DFT results

We ran LAK on orthorhombic V3AsP2 (space group Cmcm, no. 63) (remark: doubtful: it includes the strain energy of another functional's geometry) and found that its alloy formation enthalpy from the P63/mmc parent compounds VP and VAs is 7.771 meV atom⁻¹.